Computed values

At the r2SCAN+rVV10 level, a free-standing (101) slab of tetragonal (P42/nmc) ZrO2 with 5 cation layers (indexed on a 3.6 × 3.6 × 5.2 Å cell, with 4 × (O replaced by NH) on each face per 45 Å² cell) (remark: not checked against measurements) shows an in-plane surface stress τ in the direction of the 7.19 Å cell vector (positive in tension) of 2.21 N/m, a τ⊥ (surface stress normal to the 7.19 Å cell edge, tension positive) of 4.05 N/m and an absolute value of the shear surface stress τxy with x parallel to the 7.19 Å lattice vector of 0.01 N/m.